{"formula": "ordered In0.5Ga0.5Sb", "sg": "P3m1, trigonal", "xc": "PBE", "remark": "doubtful: it includes the strain energy of another functional's geometry", "formation energy from the elements [eV per atom]": -0.10}
{"formula": "ordered In0.5Al0.5Sb0.5As0.5", "sg": "Pmm2, orthorhombic", "xc": "SevenNet-0 (machine-learned potential)", "formation energy from the elements [eV per atom]": -0.25}
{"formula": "2H-CuScO2", "sg": "P63/mmc", "xc": "PBEsol", "formation energy from the elements [eV per atom]": -2.44}
{"formula": "PbSnPt3TeS", "sg": "R3m, rhombohedral", "case": "periodic 2/2 multilayer", "xc": "PBEsol", "remark": "doubtful: it relaxed to a cell whose proportions differ from the given one's by over 8%", "formation energy from the elements [eV per atom]": -0.27}